Computed values

Formula  Space group  System  Method  Defect formation energy [eV]
Cd3Te2S  Imm2  neutral v_S, S-rich  r2SCAN+rVV10  2.75